Simulation summary

BaMg2Au4Al (R-3m) was studied in r²SCAN, where its color coordinate L* equals 84, its color coordinate a* equals 2, its CIELAB b* equals -5 and its CIELAB chroma C* equals 5.
Within r²SCAN, LaSi3Y (Cmcm, no. 63) is found to have a color coordinate L* of 77, a color coordinate a* of -1, a CIELAB b* of 11 and a CIELAB chroma C* of 11.
Within r²SCAN, Al3CuLa3 (C2/m, no. 12) is found to have a color coordinate L* of 82, a color coordinate a* of -1, a CIELAB b* of 0.00 and a CIELAB chroma C* of 1.
Co2CuGe (I4/mmm, no. 139) was studied in r²SCAN, where its color coordinate L* equals 77, its color coordinate a* equals 1, its CIELAB b* equals 4 and its CIELAB chroma C* equals 4.